crystal & system & functional & remark & Δ$_r$H(298 K) [kJ/mol] \\
\hline
gas-phase reaction HMe-amd → CH3NC(CH3)NH + CH3 & HMe-amd: N,N'-dimethylacetamidine & optB88-vdW//PBE0-D3(BJ) & not checked against measurements & 316.2 \\
the gas-phase reaction (CH3)2NNH2 → N(CH3)2 + NH2 & - & rev-vdW-DF2//PBE0-D3(BJ) & not checked against measurements & 262.6 \\